| Compound | Symmetry | Functional | Electric field gradient (EFG) Vzz at tin nuclei [×10²¹ V/m²] | EFG asymmetry parameter η at the Sn site | Electric field gradient (EFG) Vzz at germanium nuclei [×10²¹ V/m²] | EFG asymmetry parameter η at the Ge site | Magnitude of the Ge quadrupole coupling constant [MHz] | Maximum germanium nuclear quadrupole resonance (NQR) frequency [MHz] |
|---|---|---|---|---|---|---|---|---|
| SnGe₂O₄ | No. 135 | r²SCAN | 2.55 | 0.82 | -12.9 | 0.20 | 61.1 | 10.2 |